DFT results

- atomic N overlayer on the Al-Ru co-terminated (110) face of RuAl, 1.01 nm² cell: rev-vdW-DF2 (remark: not checked against measurements; the surface itself rearranges) E_f per adsorbate at 11.8 nm⁻² (average, referenced to N2(g)) -0.20 eV
- adlayer of CH3O on the Al-terminated (10-11) surface of Ni2Al3, 1.21 nm² cell: RPBE//rev-vdW-DF2 (remark: not checked against measurements; the surface itself rearranges) E_f/adsorbate (mean) at 8.3 per nm², gas references CH4, H2O and H2 0.43 eV, E_f/adsorbate (mean) at 9.1 per nm², gas references CH4, H2O and H2 0.55 eV, E_f/adsorbate (mean) at 10.8 per nm², gas references CH4, H2O and H2 0.81 eV